With DFT-HSE06, we obtain for a Fe_Ir center in IrGaAl4 [Fddd, No. 70] (1 out of 4) a ΔE_sub of 3.98 eV.